Task: estimate the r2SCAN+rVV10 result for Co4Pd (space group C2/c).
Answer: largest atomic moment 2.00 μB, magnetisation 1.57 T, size of the spin polarisation at Fermi level 71 % and lead of parallel spins over the best other order 118 meV per magnetic atom

Task: estimate the r2SCAN+rVV10 result for ZrVTe4 (space group P2/m).
Answer: formation energy -0.8 eV/atom